First-principles data

r2SCAN with HSE06 band edges predicts that W at an interstitial site (Wᵢ) in monoclinic Ga₂O₃ (remark: a lower state may be missing; a further charge may be stable) has a highest stable defect charge state of 6 e and a lowest thermodynamically stable charge state of 1 e.
r2SCAN with HSE06 band edges gives vanadium (V, which isn't a vacancy) on C's site in 3C-SiC [F-43m] (remark: a further charge may be stable; this method missed its lab check) a highest stable defect charge state of 3 e and a lowest thermodynamically stable charge state of 0.00 e.
r2SCAN+rVV10 with HSE06 band edges gives a C-on-S substitution (C_S) in 2H-WS₂ [P6₃/mmc] (remark: a further charge may be stable) a highest stable defect charge state of 0.00 e and a lowest thermodynamically stable charge state of -1 e.
r2SCAN with HSE06 band edges gives Sb on Zr's site in ZrO2 [P42/nmc] (remark: this method missed its lab check) a highest stable defect charge state of 1 e and a lowest thermodynamically stable charge state of -1 e.
DD-RSH-CAM predicts that a Zr-on-Li substitution (Zr_Li) in LiNbO3-type LiTaO₃ (remark: a further charge may be stable) has a highest stable defect charge state of 3 e and a lowest thermodynamically stable charge state of 0.00 e.
r2SCAN with HSE06 band edges gives an Ag-on-Zn substitution (Ag_Zn) in ZnInGaO₄ [R3m] (remark: this method missed its lab check) a highest stable defect charge state of 1 e and a lowest thermodynamically stable charge state of -1 e.
DD-RSH-CAM predicts that a Hf-on-Si substitution (Hf_Si) in zinc-blende GeSi (remark: a charge may not be stable; a further charge may be stable) has a highest stable defect charge state of 1 e.
r2SCAN with HSE06 band edges gives a Ce-on-Hf substitution (Ce_Hf) in monoclinic HfO₂ (remark: a further charge may be stable; not checked against measurements) a highest stable defect charge state of 0.00 e and a lowest thermodynamically stable charge state of -1 e.